First-principles data

crystal & system & method & remark & result \\
\hline
alpha-aluminium oxide & Cl$_{O}$–V$_{Al}$, charge -1, spin 1/2, about C1 symmetry, nucleus: Al with 6 O at 1.82 to 2.00 Å, 1.88 Å from the atom with the most spin & r2SCAN on HSE06 geometries & - & ²⁷Al quadrupolar coupling constant -2.30 MHz; N↑ − N↓ in the atom's Voronoi cell -0.004 electrons \\
aluminum nitride & Ge$_{N}$ center, charge +1, spin 1, about Cs symmetry, nucleus: Al with 4 N at 1.86 to 1.93 Å, 4.71 Å from the atom with the most spin, mean of 2 alike & DD-PBE0 on HSE06 geometries & the sign means little, as η is near 1 & ²⁷Al quadrupolar coupling constant -5.83 MHz \\